DFT results

At the r²SCAN+rVV10 level, the etch step (*Si)2(*SiI)SiI + HCl(g) → (*Si)2SiICl + *SiHI (HCl breaking the Si-Si dimer bond) on Si(100)-(2×1), with one I on each dimer atom (1.18 nm² cell) (remark: includes the strain of a crowded layer) shows a transition-state shift in the cell's outward dipole moment, referenced to the surface before the step of -0.06 e Å, a Hirshfeld atomic charge q(Cl) of the reacting atom at the TS of -0.15 e, a Hirshfeld atomic charge q(H) of the reacting atom at the TS of -0.04 e and a change in outward dipole moment per cell from the initial surface to the adsorbed products of 0.01 e Å.
According to r²SCAN+rVV10, the etch step (*Ge)(*Si)(*SiH)GeH + H2O(g) → (*Ge)(*Si)GeH(OH) + *SiH2 (H2O breaking the Ge-Si dimer bond) on Si0.5Ge0.5(100)-(2×1), with one H on each dimer atom (at the Ge that starts bonded to H at 1.54, Si at 2.40, Si at 2.46 and Ge at 2.44 Å, whose 2.46 Å bond breaks, 1.22 nm² cell) (remark: one random arrangement of the alloy) has a transition-state shift in the cell's outward dipole moment, referenced to the surface before the step of 0.13 e Å, a Hirshfeld atomic charge q(Ge) of the reacting atom at the TS of 0.16 e, a Hirshfeld atomic charge q(Si) of the reacting atom at the TS of -0.03 e, a Hirshfeld atomic charge q(O) of the reacting atom at the TS of -0.19 e, a Hirshfeld atomic charge q(H) of the reacting atom at the TS of 0.10 e and a change in outward dipole moment per cell from the initial surface to the adsorbed products of 0.05 e Å.
At the r²SCAN+rVV10 level, the etch step (*Ge)GeF3 + H2O(g) → *GeH + GeF3(OH)(g) (H2O breaking the last Ge-Ge back bond; once the site has reacted with 2 F2) on fluorine-passivated Ge(100)-2×1 surface with one fluorine atom on each dimer atom (in-plane cell area of 1.28 nm²) (remark: other bonds change too; the saddle covers only a later part of the step) shows a transition-state shift in the cell's outward dipole moment, referenced to the surface before the step of 0.61 e Å, a Hirshfeld atomic charge q(O) of the reacting atom at the TS of -0.17 e and a Hirshfeld atomic charge q(H) of the reacting atom at the TS of 0.06 e.